r2SCAN+D3(BJ) run on LiCuBr2 (P-4m2), +1.5% biaxial strain in the (001) plane, other dimensions held finished: energy relative to the unstrained cell = 1.294 meV/atom, mean in-plane stress, positive in tension = 0.724 GPa
DFT (PBEsol) run on CsCl-type LuIr, +1% equibiaxial strain in (001), other strain components zero finished: energy relative to the unstrained cell = 3.580 meV/atom, mean in-plane stress, positive in tension = 3.526 GPa
CHGNet 0.3.0 (machine-learned potential) run on PdCo2NiO4 (P2/m), biaxially strained by -0.75% in the (100) plane finished: energy relative to the unstrained cell = 0.522 meV/atom, mean in-plane stress, positive in tension = -1.026 GPa
DFT (PBE) run on Hf4ZrNbN6 (P3m1), biaxially strained by -1.5% in the (0001) plane (remark: doubtful) finished: energy relative to the unstrained cell = 7.647 meV/atom